DFT results

Crystal  Symmetry  Case  Method  Remark  Result
cubic CsBaI3  #221  -  GGA-PBEsol  without LO-TO splitting  highest optical phonon frequency at Γ 126 cm-1
cubic Fe14CoNi  #221  -  GGA-PBE  -  largest on-site spin moment 2.510 μB
monoclinic ordered InGa0.5Al0.5O3  #8  shear strain of +3.38% between the [100] and [010] directions  MACE-MPA-0 (machine-learned potential)  -  strain-induced change in total energy 2.738 meV atom⁻¹; τ 2.071 GPa
monoclinic HfW2TaSi4  #6  -  PET-OMat-S (machine-learned potential)  without LO-TO splitting  highest optical phonon frequency at Γ 446 cm-1
rhombohedral Au5Ga  #155  -1% isotropic strain within the (11-20) plane  GGA-PBEsol  -  D(E) averaged from about 0.2 eV below to about 0.2 eV above E_F 0.334 states/eV per atom; average in-plane stress (σ_xx + σ_yy)/2 (tensile > 0) -0.589 GPa
trigonal HfZrTiSe6  #156  -  PBE+D3(BJ)  -  a-axis lattice constant 3.651 angstrom; unit-cell edge length c 17.90 angstrom; crystallographic density D_x 6.363 g/cm³; mean distance to the closest neighbouring atom 2.634 angstrom
Cd4SSe2Te  Pm  +1% biaxial strain in the (001) plane  HSE06@PBE  -  theoretical band gap E_g 1.02 eV
monoclinic ordered In0.5Ga0.5N  #8  under uniaxial strain of +1.6% in the [100] direction  PET-OMat-S (machine-learned potential)  -  volume per atom 13.9 Å3/atom
triclinic Cs2Li2SiO4  #2  -3.6% isotropic strain within the (100) plane  GGA-PBE  -  maximum distance from O to its first-shell neighbors 1.688 angstrom; strain perpendicular to the (100) plane 2.467 %
IrCuGa6  P-6m2  -  GGA-PBEsol  -  volume per atom 16.0 Å3/atom
tetragonal DyCeFe2Si2  #99  -1% isotropic strain within the (001) plane  GGA-PBEsol  -  theoretical band gap E_g 0.00 eV
In2GaAlSb4  P3m1  +2.4% biaxial strain in the (0001) plane, other dimensions held  PET-MAD-S 1.6 (machine-learned potential)  -  strain-induced change in total energy 12.49 meV atom⁻¹; average in-plane stress (σ_xx + σ_yy)/2 (tensile > 0) 2.475 GPa